Crystal & Case & Method & Remark & Result \\
\hline
amorphous HfO2 with 6.7 OH per 100 Å² of surface & reaction O-H* + HfCl4 → O-HfCl3* + HCl at a full inhibitor layer of imidazole (bound by imidazole + OH* → C3H3N2* + H2O; 3.3 per nm²), slab cell with a surface area of 1.19 nm² & HSE06-D3(BJ)//r2SCAN+rVV10 & not checked against measurements; an unconfirmed saddle; one patch of a glass that a learned potential made & ETS − E(separated reactants) -1.20 eV; activation energy from the adsorbed state 1.18 eV; TS energy on the inhibited surface relative to that on the uninhibited surface, each at its best site 0.57 eV \\
bare W(110) & reaction [C6H5N]H* + MoO2(acac)2 → [C6H5N]MoO2(acac)* + Hacac (MoO2(acac)2 = bis(acetylacetonato)dioxomolybdenum) at a full inhibitor layer of aniline (bound by aniline → C6H6N* + ½ H2; 2.7 per nm²), 1.48 nm² cell, gas at 10 Pa & transition-state theory on optB88-vdW//r2SCAN+rVV10 & not checked against measurements; from a constrained structure, not a true saddle; with estimated vibrations & log10 of the surface reaction rate constant relative to the adsorbed state, k in s⁻¹, T = 250 °C -2.4 \\
clean TiN(100) & reaction [C2H5S]* + Ru(tmm)(CO)3 → [C2H5S]Ru(tmm)(CO)2* + CO (Ru(tmm)(CO)3 = tricarbonyl(trimethylenemethane)ruthenium) at a full inhibitor layer of diethyl disulfide (bound by Et2S2 → 2 C2H5S*; 2.8 per nm²), less one molecule per cell,, 1.78 nm² supercell, gas pressure 10 Pa & transition-state theory on rev-vdW-DF2//r2SCAN+rVV10 & not checked against measurements; a higher saddle may lie on the way; from a constrained structure, not a true saddle; other bonds change too; with estimated vibrations & base-10 logarithm of the reverse rate coefficient in s⁻¹ at 250 °C -3.0 \\
(0001) face of ruthenium with atomic oxygen adsorbed in one of every four hcp hollows (2×2 periodicity) & reaction [C4H9S]* + MoO2Cl2 → Cl* + [C4H9S]MoO2Cl at a full inhibitor layer of butanethiol (bound by BuSH → C4H9S* + ½ H2; 5.7 per nm²), 1.76 nm² supercell, gas pressure 10 Pa & transition-state theory on optB88-vdW//r2SCAN+rVV10 & not checked against measurements; from a constrained structure, not a true saddle; the top may be a constrained point on the way into the layer; with estimated vibrations & kB T² d ln k/dT for the reaction from the adsorbed state at 400 °C 2.60 eV; log10 of the surface reaction rate constant relative to the adsorbed state, k in s⁻¹, T = 400 °C -6.6; base-10 logarithm of the reverse rate coefficient in s⁻¹ at 400 °C 6.7; base-10 logarithm of the reactive sticking coefficient, 400 °C -19.2 \\
amorphous SiO2 with 4.1 OH per nm² & dicarbonyl(cyclopentadienyl)cobalt adsorbed on a full inhibitor layer of acetic acid (bound by AcOH + OH* → C2H3O2* + H2O; 3.4 per nm²), 1.45 nm² cell, gas at 10 Pa & transition-state theory on rev-vdW-DF2//r2SCAN+rVV10 & not checked against measurements; one patch of a glass that a learned potential made; the slab has a lower form; with estimated vibrations & log10 of the fractional coverage of physisorbed or chemisorbed intact molecules in equilibrium with the gas at 250 °C, not counting reactions -8.7 \\
clean Cu(100) & reaction HfCp(NMe2)3 → Hf(C5H5)(NMe2)2* + NMe2* (HfCp(NMe2)3 = (cyclopentadienyl)tris(dimethylamido)hafnium), slab cell with a surface area of 1.01 nm² & r2SCAN+rVV10 & not checked against measurements & reaction energy to the adsorbed products relative to the separated reactants (annealed surface) -2.09 eV \\